Simulation summary

According to hybrid DFT (HSE06), CdHg₂Mg₃Se₂Te₄ in P1 has an average distance d_avg from Mg to the 4 nearest atoms of 2.717 Å.